Computed values

crystal, symmetry, method, cell volume per atom [A^3/atom]
ordered KNaS0.5Se0.5, "P4mm, tetragonal", vdW-DF-cx, 27.6